Calculations on Co8Al3C (space group P422) with PBEsol+DMFT yield a calculated band gap of 0.00 eV.
Calculations on rhombohedral AuSn2Sb (space group R-3m) with PET-OMAD-S (machine-learned potential) (remark: without LO-TO splitting) yield a top optical phonon of 123 cm-1.
Calculations on trigonal Ge2Si (space group P3m1) ((0001) in-plane biaxial strain of -1.5%) with QSGW yield a calculated smallest direct gap of 1.881 eV.
Calculations on Mg4STe3 (space group Amm2) with DFT-PBEsol yield a static permittivity of 8.0.
Calculations on cubic TiRu2 (space group Fd-3m) with DFT-PBEsol yield a lowest optical phonon at the zone centre (negative if imaginary) of -59.64 cm⁻¹.
Calculations on monoclinic AgBS2 (space group P21) with DFT-PBEsol yield a lattice constant a of 4.362 Å, a lattice constant b of 4.588 Å, a lattice constant c of 7.135 Å, a density of 4.266 g/cm³, a mean distance to the nearest neighbour of 1.972 Å and a β of the conventional cell of 94.73 °.
Calculations on rhombohedral Pb3Zn2S3Te2 (space group R3m) with DFT-PBEsol yield an energy of formation of -0.38 eV/atom.
With DFT-r2SCAN, we obtain for trigonal Zn3S2Te (space group P3m1) (-1.5% biaxial strain parallel to (0001), zero out-of-plane strain) a calculated smallest direct gap of 0.761 eV.
With PBEsol+U, we obtain for CsNdS2 (space group P63/mmc) (-3% biaxial strain in the (0001) plane) a net moment of 0.75 μB/atom.
With r²SCAN+D3(BJ), we obtain for Sc4SSe5 (space group C2/m) (remark: doubtful: it includes the strain energy of another functional's geometry) an energy of formation of -1.96 eV/atom.
With SevenNet-0 (machine-learned potential), we obtain for rhombohedral NaAsCO (space group R-3) an energy of formation of -0.10 eV/atom.
With DFT-PBEsol, we obtain for orthorhombic AcLuSe3 (space group Cmcm) a bulk modulus of 66 GPa.